First-principles data

* AlAs (F-43m), recoiling As atom, bonded to 4 Al, 144-atom cell at 0 K, kicked along [0.17 -1 0.01], 48° from pointing at a bonded neighbour, on a line that passes 1.6 Å from the Al atom 4.4 Å ahead: r²SCAN molecular dynamics peak kinetic energy of any non-PKA atom (17.2 eV recoil) 1.7 eV
* CoH(PF3)4 adsorbed on Si-terminated CoSi2(111) precovered with 5.4 Cl per nm², 1.49 nm² cell: RPBE//rev-vdW-DF2 (remark: the same calculation in rev-vdW-DF2 missed its lab check on clean surfaces) binding energy to the surface (negative if bound) 0.30 eV, change in adsorption energy relative to the clean surface (positive = weaker binding) 0.04 eV
* a-SiOₓ with x = 1.75 and one extra Mo atom, charge state 0, averaged over cells: DFT (r2SCAN) (remark: the glass is a bond-switching model) net spin moment at the transition state of migration 4 Bohr magnetons, nearest-neighbour distance of Mo at the migration saddle point 2.21 Å, E_strain of the glass (transition state of migration) 1.55 eV
* α-quartz SiO2 (P3221), S on O's site next to Sn on Si's site, net spin 0 μB at charge 0 and 1 μB at charge -1: DD-r²SCAN (remark: such values missed their lab check) photon energy of vertical emission on electron capture at charge 0, if radiative 0.65 eV, E_abs for electron photoemission to the conduction band from q = -1 (vertical) 4.68 eV, Eem for hole capture at q = -1 (vertical, if radiative) 5.90 eV, vertical photoionisation energy for hole release from charge state 0 9.93 eV
* SiHCl2 adsorbed on Si-terminated MnP-type RhSi(011) (axes b < a < c) precovered with 4.4 PF3 per nm², slab area 1.58 × 10⁻¹⁴ cm² per cell: optB88-vdW//rev-vdW-DF2 (remark: the same calculation in rev-vdW-DF2 missed its lab check on clean surfaces) formation energy referenced to gas-phase HCl, SiH4 and H2 -1.79 eV
* HfC (Fm-3m), in tension along [110], other stresses relaxed: DFT (r2SCAN) length of the most stretched Hf–C bond at 12.5% tensile strain 2.450 Å, length of the most stretched Hf–C bond at 15% tensile strain 2.479 Å
* amorphous In-Ga-Zn-O (In:Ga:Zn = 1:4:1), Ga atom (bonded to 4 O; 3.63 Å from the defect) at interstitial H (charge -1; as H on metal; nearest metals Ga at 1.8 Å, In at 1.9 Å, Ga at 2.2 Å, Ga at 3.2 Å and Ga at 3.3 Å): DFT (r2SCAN) (remark: such values missed their lab check; a learned potential made the glass; usually not the lowest form at this charge; includes a lasting rearrangement of the glass) ⁷¹Ga NMR quadrupolar coupling parameter C_Q 14.4 MHz, quadrupolar asymmetry parameter ηQ 0.40
* adsorbate-free Ir (111) facet, C atom (in C2H5Ga; bonded to 3 H and C) of reacted GaEt3 (split into C2H5Ga (on Ir) and 2 × C2H5 (on Ir)), surface coverage 0.98 nm⁻²: RPBE ΔSCF on r²SCAN+rVV10 geometries (remark: not checked against measurements; other products may be lower; a charge-transfer final state, so the main line may lie higher) ΔBE (C 1s, adsorbate-free surface WF added) vs. C bonded to 3 H and C in TEGa gas -0.37 eV